Calculated properties

orthorhombic TiPO4 (Cmcm) ((010) in-plane biaxial strain of +0.5%) was studied in PBE+U (remark: doubtful), where its density of states within about 0.4 eV of the Fermi energy equals 0.115 states/eV per atom.
YZn2 (P63/mmc) was studied in DFT (r2SCAN), where its density of states within about 0.4 eV of the Fermi energy equals 0.622 states/eV per atom.
Within DFT (PBE), monoclinic ordered Hf0.5Zr0.5Si (P2_1/c) (uniaxial strain ε = +3% along [001]) is found to have a density of states within about 0.4 eV of the Fermi energy of 0.292 states/eV per atom.
Within DFT (r2SCAN), trigonal Al6N3P2As (P3m1) (using the Ga6N3P2As cell parameters) is found to have a density of states within about 0.4 eV of the Fermi energy of 0.040 states/eV per atom.
monoclinic Ti3CN2 (C2/m) (Immm atomic arrangement) was studied in DFT (PBE), where its density of states within about 0.4 eV of the Fermi energy equals 0.356 states/eV per atom.
Within DFT-LDA, monoclinic Co2Ni5Al7 (P2/m) ((010) in-plane biaxial strain of +2.4%, no out-of-plane cell relaxation) is found to have a density of states within about 0.4 eV of the Fermi energy of 0.508 states/eV per atom, a strain energy Es of 15.29 meV per atom and an average in-plane stress (tensile positive) of 8.815 GPa.
trigonal HfZrNbN3 (P-3m1) (P-3m1 ordered phase, 0% dissimilar pairs) was studied in DFT (PBE), where its density of states within about 0.4 eV of the Fermi energy equals 0.396 states/eV per atom and its energy relative to the ordered P3m1 structure equals 13.73 meV per atom.
tetragonal Ca3PVO7 (I4mm) was studied in DFT-LDA, where its density of states within about 0.4 eV of the Fermi energy equals 0.195 states/eV per atom, its electron spin polarization in an energy window around EF equals 48.18 % and its largest local magnetic moment (spin contribution) equals 1.436 Bohr magnetons.
Sr2RuSnO6 (I4/m) was studied in DFT (PBE), where its density of states within about 0.4 eV of the Fermi energy equals 0.333 states/eV per atom, its electron spin polarization in an energy window around EF equals -84.60 % and its largest local magnetic moment (spin contribution) equals 1.362 Bohr magnetons.
Within DFT (r2SCAN), ZrTa3Nb4N8 (P3m1) (-0.5% biaxial strain in the (0001) plane) is found to have a density of states within about 0.4 eV of the Fermi energy of 0.215 states/eV per atom, a strain energy Es of 1.374 meV per atom and an average in-plane stress (tensile positive) of -3.829 GPa.
Within PBE+D3(BJ), monoclinic Ta2W2S5Se3 (Cm) ((100) in-plane biaxial strain of +3%) is found to have a density of states within about 0.4 eV of the Fermi energy of 0.393 states/eV per atom, a strain energy Es of 24.83 meV per atom and an average in-plane stress (tensile positive) of 6.825 GPa.
Within DFT (PBE), Pt3Pd5Ge8 (Pm) (+1% biaxial strain in the (100) plane, other dimensions held) is found to have a density of states within about 0.4 eV of the Fermi energy of 0.322 states/eV per atom, a strain energy Es of 2.593 meV per atom and an average in-plane stress (tensile positive) of 2.633 GPa.
orthorhombic BaFe2P2I2 (Immm) (non-spin-polarized) was studied in DFT-LDA, where its density of states within about 0.4 eV of the Fermi energy equals 0.869 states/eV per atom.
Within DFT (PBE), tetragonal Ni9Al3C (P4/mmm) (P = 3 GPa) is found to have a density of states within about 0.4 eV of the Fermi energy of 0.628 states/eV per atom.
trigonal CuZnO2 (P3m1) (under +3.38% shear between [1-100] and [0001]) was studied in DFT (PBEsol), where its density of states within about 0.4 eV of the Fermi energy equals 0.696 states/eV per atom, its strain energy Es equals 0.891 meV per atom and its shear stress σs equals 0.740 GPa.
Within r2SCAN+rVV10, orthorhombic Sr2RuO4 (Fmmm) is found to have a density of states within about 0.4 eV of the Fermi energy of 0.466 states/eV per atom.
Within DFT (PBEsol), orthorhombic FeSb (Cmcm) ((001) in-plane biaxial strain of -1.6%) is found to have a density of states within about 0.4 eV of the Fermi energy of 0.841 states/eV per atom, a largest local magnetic moment (spin contribution) of 1.349 Bohr magnetons, a strain energy Es of 6.165 meV per atom and an average in-plane stress (tensile positive) of -3.669 GPa.
trigonal PbVGe2 (P3m1) was studied in DFT (PBEsol) (remark: doubtful), where its density of states within about 0.4 eV of the Fermi energy equals 0.659 states/eV per atom, its electron spin polarization in an energy window around EF equals 25.60 % and its largest local magnetic moment (spin contribution) equals 2.073 Bohr magnetons.
monoclinic HfTaN (Pm) (Pm ordered phase, 42% dissimilar pairs) was studied in DFT (PBEsol), where its density of states within about 0.4 eV of the Fermi energy equals 0.372 states/eV per atom and its relative energy taking the Pm atomic ordering with 50% unlike-species pairs as zero equals 2.296 meV per atom.
trigonal CoPd3Cu2Sn6 (P-3m1) (uniaxial strain ε = -3% along [0001]) was studied in AM05 (remark: doubtful: the average over energy may be far from the value at the Fermi level itself, and can even change the other way), where its density of states within about 0.4 eV of the Fermi energy equals 0.495 states/eV per atom.
monoclinic TaMo3S7Te (Cm) was studied in vdW-DF-cx, where its density of states within about 0.4 eV of the Fermi energy equals 0.262 states/eV per atom.
Within DFT (PBEsol), Ca3Ru2S7 (C2/m) (at 1 GPa) is found to have a density of states within about 0.4 eV of the Fermi energy of 0.440 states/eV per atom.
Within DFT (PBE), AgCuO4 (Imma) (+2% uniaxial strain along [010], other dimensions held) is found to have a density of states within about 0.4 eV of the Fermi energy of 0.720 states/eV per atom, an electron spin polarization in an energy window around EF of -3.17 %, a largest local magnetic moment (spin contribution) of 0.065 Bohr magnetons, a strain energy Es of 1.807 meV per atom and a uniaxial stress (tension positive) of 2.395 GPa.
trigonal Hf8Al4CN3 (P-3m1) ((0001) in-plane biaxial strain of +4.5%) was studied in DFT (PBE), where its density of states within about 0.4 eV of the Fermi energy equals 0.331 states/eV per atom.